Calculated properties

| crystal | space group | system | functional | result |
|---|---|---|---|---|
| CsSrH3 | Pm-3m | +2% [001] uniaxial strain | PBEsol | total energy per atom referenced to zero strain 1.101 meV atom⁻¹; applied uniaxial stress (σ > 0 for tension) 0.858 GPa |
| Li2BeSiTe4 | P1 | - | PBEsol | electron effective mass 0.49 mₑ |